Calculated properties

* monoclinic La3Co2Ga3 (C2/m, No. 12): MACE-MPA-0 (machine-learned potential) V/N 21.8 Å^3/atom